Simulation summary

ScZrFeCo [F-43m]
functional: r2SCAN
wavelength of the reflectance dip: 510 nm
reflectance at the local minimum of the reflection spectrum: 47 %

C12H12Br2CdN2 [C2/c]
functional: r2SCAN+rVV10 shifted to the HSE06 gap
long-wavelength limit of the optical refractive index n∞: 1.86
high-frequency dielectric constant ε∞: 3.44
real refractive index (589 nm): 1.93
long-wavelength birefringence: 0.399
birefringence at 589 nm: 0.488
νd: 15

HfAg2Cs2S4 [C222]
functional: r2SCAN+rVV10
electron effective mass for density of states calculations: 0.61 mₑ
effective density of states for electrons at room temperature: 1.2e+19 per cm³
splitting between the lowest and second-lowest conduction bands: 0.62 eV
hole effective mass mh*: 0.99 mₑ
density-of-states mass md* for holes: 2.5 mₑ
effective density of states in the valence band at room temperature: 9.9e+19 per cm³

YYbS3 [Cmcm]
functional: r2SCAN
electron effective mass for density of states calculations: 10 mₑ
effective density of states for electrons at room temperature: 7.9e+20 per cm³
ΔE to next CB (same spin): 0.00 eV
hole effective mass mh*: 2.0 mₑ
density-of-states mass md* for holes: 3.4 mₑ
effective density of states in the valence band at room temperature: 1.6e+20 per cm³

Ho7Co6Sn23 [P-3m1]
functional: r2SCAN
remark: 4f levels left out
theoretical energy band gap: 0.00 eV

InPd2Tb2 [P4/mbm]
functional: r2SCAN
average Tb Bader charge: 1.55 e
average Pd Bader charge: -1.30 e
average In Bader charge: -0.49 e

Pb3I4Br2 [R-3m]
functional: r2SCAN+rVV10
volume per atom: 39.9 Å^3/atom

Zr2CN [C2/c]
functional: r2SCAN
unscreened plasma energy of the conduction electrons: 5.93 eV
lowest principal unscreened plasma frequency: 5.35 eV
lowest plasmon energy: 16.09 eV
−ε′/ε″ (633 nm): 0.44
opaque-surface solar absorptance α_sol: 42 %
luminous transmittance of a 10 nm thick film: 69 %

PdCuAu2 [P4/mmm]
functional: r2SCAN
absorptive part ε2 of the interband dielectric function averaged from 800 to 2500 nm: 16

Ru2Dy3Ge3 [Cmcm]
functional: r2SCAN
density of states at the Fermi level: 0.39 per eV per atom

Pt5ZrAs [P4/mmm]
functional: r2SCAN
reflectivity (450 nm): 61 %
reflectivity (550 nm): 56 %
reflectivity (633 nm): 55 %
reflectivity (650 nm): 54 %

SnSr3H2 [Cmcm]
functional: r2SCAN+rVV10
electron effective mass: 0.26 mₑ